{"compound": "MgSiO₃ in the amorphous state", "system": "reaction Mg-O + HCl → Mg-Cl + H-O of one molecule with one Mg-O bond, a single representative Mg–O bond, 2.1 Å, whose attacked Mg has 5 O nearest neighbours and whose leaving O has 1 Si and 3 Mg at angles of 89°, 94° and 141° to it, after the reaction step", "method": "r2SCAN+rVV10", "remark": "a learned potential made the glass; other bonds change too; the molecule falls apart with no barrier", "net atomic charge on the attacked Mg (Bader) [e]": 1.68, "partial charge (Bader) on the leaving O [e]": -1.52, "AIM charge on the chlorine atom from the reactant molecule [e]": -0.83, "Bader effective charge of the H atom that undergoes transfer [e]": 0.68}